- Y2SbTe (space group Fd-3m, #227): DFT-LDA calculated band gap 0.00 eV
- Li12As2BiP (space group Imm2, #44), -3.6% uniaxial strain along [010]: AK13 calculated band gap 1.61 eV
- CuMoF6 (space group P63/mmc, #194): TM calculated band gap 0.00 eV
- TaMnCoAl (space group F-43m): HSE06 hybrid DFT calculated band gap 1.51 eV
- C10H10Au2Cl2N2O2 (space group P-1): r2SCAN+rVV10 calculated band gap 2.19 eV
- MnPdO4 (space group C2/m): HSE06+D3(BJ) calculated band gap 2.58 eV
- GdSn3 (space group P4/mmm, #123), -1% uniaxial strain along [110]: HSE06 hybrid DFT calculated band gap 0.00 eV
- scandium dioxide (space group C2/m, #12), -1.2% biaxial strain in the (001) plane: DFT (PBEsol) calculated band gap 3.33 eV
- C10H8BrN3O2 (space group P21/m, #11), -1% biaxial strain in the (001) plane: TPSSh calculated band gap 3.13 eV
- Y2W (space group I4/mmm, #139), at 2 GPa: HSE03 calculated band gap 0.00 eV
- Lu2C2N4O (space group C2/c, #15), -0.5% biaxial strain in the (001) plane: HSE12 calculated band gap 5.33 eV
- low-cristobalite aluminum orthophosphate (space group C2221, #20): TPSS calculated band gap 6.09 eV; vs observed: AlPO4 (phase not stated): optical gap 8.1 eV
- Nb8Mo (space group I4/mmm, #139): r2SCAN meta-GGA calculated band gap 0.00 eV
- RbCdInI4Br2 (space group C2, #5), +1.5% biaxial strain in the (001) plane, other dimensions held: DD-RSH-CAM calculated band gap 4.03 eV
- SnZn4SSe4 (space group R3m, #160): r2SCAN+rVV10 calculated band gap 0.00 eV
- ZrTaTi6 (space group Amm2, #38): HSEsol calculated band gap 0.00 eV